Simulation summary

Formula, Symmetry, Case, Functional, Remark, Carrier drift mobility in the a direction at 300 K [cm²/(V s)], Drift mobility along the c axis at 300 K [cm²/(V s)]
tetragonal ordered Hf0.25Zr0.75O2, #121, free carriers (electrons), PBEsol on HSE06 bands, -, 37, 16
tetragonal hafnium dioxide, -, free holes, PBEsol on HSE06 bands + spin-orbit coupling, "The mobility isn't shown to be converged with the carriers' mesh of wavevectors; Its two meshes differ by a factor of 1.5 or more, so the mobility and what follows from it may be far off; At their thermal speed the carriers would travel less than 0.5 nm between collisions, so transport in bands, which the calculation assumes, doesn't hold", 4.8, 2.3